Within revM06, ZnCsI3 [Cmc21, orthorhombic] (at 6 GPa) is found to have a computed direct band gap of 5.260 eV.
SnIn2S5 [P1, triclinic] was studied in HISS, where its computed direct band gap equals 3.078 eV and its m_h* (harmonic average over directions) equals 0.893 m0.